Computed values

orthorhombic Ba<sub>2</sub>SnTiO<sub>6</sub> (space group Amm2, No. 38), +1% biaxial strain in the (001) plane by DFT (PBEsol) => calculated VBM–CBM gap 2.03 eV
rhombohedral Ru<sub>5</sub>Ir (space group R32, No. 155) by DFT (PBEsol) => calculated VBM–CBM gap 0.00 eV